First-principles data

* (10-10) face of α-quartz SiO₂ carrying 7.6 vicinal silanol groups per nm², etch step (*O)SiF3 + HF(g) + HF(g) → *OH + HF(g) + SiF4(g) (HF breaking the last Si-O back bond, with a second HF as the proton's relay; once the site has reacted with 2 HF), cell area 1.31 nm²: RPBE//r2SCAN+rVV10 (remark: not checked against measurements) energy change on co-adsorbing the two unreacted molecules (negative means bound) -0.65 eV, relative energy of the separated products (separated reactants = 0) -0.69 eV, final-state energy relative to the separated reactants (products still adsorbed) -0.34 eV, E_des (both gaseous products together) -0.35 eV